{"compound": "fluorinated wurtzite ZnO (10-10) surface carrying 11.9 F atoms per nm²", "system": "etch step *ZnF + *O + HF(g) + HF(g) → *ZnF-F + *O-H + HF(g), where F is shared with Zn and Zn (HF splitting its H-F bond over ZnF and O, with a second HF as the proton's relay), at a site with one Zn that starts bonded to O at 1.88, O at 1.93, O at 1.99 and F at 2.05 Å, 1.34 nm² cell", "method": "HSE06-D3(BJ)//r2SCAN+rVV10", "remark": "not checked against measurements; the surface is metastable, as it has a lower form", "ΔE_ads of the co-adsorbed reactant pair (negative if favorable) [eV]": -1.04, "energy of the separated products relative to the separated reactants [eV]": -0.84, "reaction energy before product desorption (relative to isolated reactants) [eV]": -1.41, "E_des of the gaseous product [eV]": 0.57}
{"compound": "gaseous Al(iPr)Cl2", "system": "name: dichloro(isopropyl)aluminium", "method": "G0W0@ωB97X-D3(BJ)//ωB97X-D3(BJ)", "remark": "not checked against measurements", "vertical ionization energy from occupied level 8 (counted from the HOMO, degenerate levels as one) [eV]": 14.0, "vertical ionization energy from occupied level 9 (counted from the HOMO, degenerate levels as one) [eV]": 14.5, "vertical ionization energy from occupied level 10 (counted from the HOMO, degenerate levels as one) [eV]": 14.7, "vertical ionization energy from occupied level 11 (counted from the HOMO, degenerate levels as one) [eV]": 15.6, "vertical ionization energy from occupied level 12 (counted from the HOMO, degenerate levels as one) [eV]": 15.9, "vertical ionization energy from occupied level 13 (counted from the HOMO, degenerate levels as one) [eV]": 19.5}
{"compound": "Ge(001)-(2×1) with all other surface sites capped by H", "system": "reaction SiH3* + H* → SiH2* + H2(g) (elimination from an adsorbed fragment; the group's H leaves with the other site's H) at neighbouring atoms of two dimers in one row (Ge-SiH3 and Ge-H), 2.56 nm² cell", "method": "r2SCAN+rVV10", "ZPE contribution to the activation energy [eV]": -0.14}
{"compound": "periodic bulk crystal of ZnF2", "space_group": "P42/mnm", "system": "etch reaction ZnF2(s) + 2 N2H4(g) → ZnF2(N2H4)2(g)", "method": "ωB97M-V//r2SCAN+rVV10", "remark": "only r2SCAN+rVV10 has a lab check's verdict", "energy change of the overall reaction per etched atom [eV]": 0.62}
{"compound": "α-cristobalite SiO2(101) slab bearing 4.9 single silanols (≡Si-OH) per square nanometer of surface", "system": "band of the antisymmetric C-H stretch of CH3 bonded to Si (6 modes per cell) at the reacting site before the step O-SiMe3* + SiCl4 → O-SiCl3* + SiMe3Cl (earlier: SiMe3(NMe2) binds at O-H and loses NMe2 as HNMe2), 1.6 nm² cell", "method": "r2SCAN+rVV10", "remark": "such values missed their lab check in r2SCAN+rVV10", "intensity-weighted average harmonic wavenumber [1/cm]": 3094, "0→1 transition wavenumber (Morse oscillator estimate) [1/cm]": 2968, "harmonic band position after H → D exchange [1/cm]": 2288}
{"compound": "the reaction SiH2Cl2* → SiHCl2* + H* on Si-terminated TaSi2(10-12) precovered with 3.9 N(CH3)2 per nm²", "system": "1.53 nm² cell", "method": "harmonic transition-state theory on rev-vdW-DF2", "remark": "this method missed its lab check on clean surfaces' barriers; the layer rearranges into a higher form than its reference, and a lower one may exist; the surface itself rearranges; getting through the layer probably has a higher barrier", "base-10 logarithm of the per-site reverse rate constant in s⁻¹ at 300 °C and unit coverages": 9.8}
{"compound": "amorphous Ga-Zn oxide (Ga:Zn = 1:2)", "system": "Ga atom (neighbours O at 1.87, 1.89 and 1.91 Å; H at 1.52 Å; nearest metal Zn at 2.87 Å; 1.52 Å from the defect) at interstitial H (charge -1; as H on metal; nearest metals Ga at 1.5 Å, Ga at 2.6 Å, Zn at 2.9 Å, Zn at 3.0 Å and Ga at 3.1 Å)", "method": "LAK ΔSCF on r2SCAN geometries", "remark": "not checked against measurements; a learned potential made the glass; usually not the lowest form at this charge; includes a lasting rearrangement of the glass; without the cell's charged background, about 0.2 eV higher per unit of positive charge", "Ga 2p XPS binding energy shift vs. the mean over Ga atoms in the defect-free film [eV]": -0.13}
{"compound": "gaseous ZrCp(NH2)2", "system": "name: diamido(cyclopentadienyl)zirconium", "method": "G0W0@ωB97X-D3(BJ)//ωB97X-D3(BJ)", "remark": "not checked against measurements", "vertical ionization energy from occupied level 13 (counted from the HOMO, degenerate levels as one) [eV]": 25.1, "vertical ionization energy from occupied level 14 (counted from the HOMO, degenerate levels as one) [eV]": 26.8, "vertical ionization energy from occupied level 15 (counted from the HOMO, degenerate levels as one) [eV]": 34.8, "vertical ionization energy from occupied level 16 (counted from the HOMO, degenerate levels as one) [eV]": 35.7}